Pt (111), bare, reaction MoCl5 → MoCl4* + Cl*, 1.07 nm² supercell / r2SCAN+rVV10 (remark: this method missed its lab check on barriers; includes a change of the surface's moments; its electronic state is in doubt) / activation barrier (from the adsorbed state) 0.18 eV